Calculated properties

1. cell of 16 MgO formula units in the NaCl structure with 4 Be substituting for Mg, one quasi-random cell, (111) film clamped to the lattice of VN, space group P1, pseudocubic axes a ≤ b ≤ c: PBEsol on r²SCAN+rVV10 geometries (remark: not checked against measurements; for one orientation of the dopants) mean Born effective charge of Be along a 1.90 e, mean Born effective charge of Be along b 1.90 e, mean Born effective charge of Be along c 1.82 e, mean Born effective charge of Mg along a 1.97 e, mean Born effective charge of Mg along b 1.96 e, mean Born effective charge of Mg along c 1.98 e
2. cell of 16 MgO formula units in the NaCl structure with 2 Be substituting for Mg, one quasi-random cell, (111) film clamped to the lattice of VN, space group P1, pseudocubic axes a ≤ b ≤ c: PBEsol on r²SCAN+rVV10 geometries (remark: not checked against measurements) mean Born effective charge of Be along a 1.97 e, mean Born effective charge of Be along b 1.98 e, mean Born effective charge of Be along c 2.03 e, mean Born effective charge of Mg along a 1.95 e, mean Born effective charge of Mg along b 1.96 e, mean Born effective charge of Mg along c 1.95 e